Computed values

trigonal CdHg$_{2}$STe$_{2}$ (P3m1, #156); PET-OMat-S (machine-learned potential) (remark: without LO-TO splitting); highest optical phonon frequency at Γ 222 cm⁻¹